formula & symmetry & functional & result \\
\hline
NaCuMnCl$_{6}$ & P312 & r²SCAN+U & μ$_{0M}$ 0.17 T; spin polarization P at the Fermi energy 100 % \\
Rb3Ag2CaF9 & P-3m1 & HSE06 & calculated band gap 0.8 eV \\
Mg$_{2}$Co$_{5}$SiB$_{2}$ & P4/mbm & r²SCAN & Bader volume averaged over Mg sites 4.8 Å3; Bader volume averaged over Co sites 12.8 Å3; Bader volume averaged over Si sites 11.8 Å3; Bader volume averaged over B sites 8.2 Å3 \\
Sc$_{4}$Ni$_{2}$ZnGa & R-3m & r²SCAN & spectral reflectance R(λ) at 450 nm 50 %; spectral reflectance R(λ) at 550 nm 37 %; spectral reflectance R(λ) at 633 nm 34 %; spectral reflectance R(λ) at 650 nm 34 % \\